Crystal & Symmetry & Case & Theory & Remark & Electron work function [eV] & expt. \\
\hline
Al3Mn4 & - & (001)-cut slab, about 10 Å thick ({100} on the underlying cubic axes), with Cd for the outermost Al & TASK & doubtful & 3.84 & - \\
MoCo5 & P-62m & (10-10) surface, 3.8 Å film & LDA & - & 4.46 & - \\
hexagonal cobalt(II) sulfide & - & (10-10) slab, 11.4 Å film & LDA & - & 5.44 & CoS (P63/mmc): work function 4.21 eV (powder, UPS) \\
orthorhombic platinum silicide & - & (110) slab, 9.1 Å film & r²SCAN & - & 4.86 & PtSi (Pnma): work function 4.97 eV \\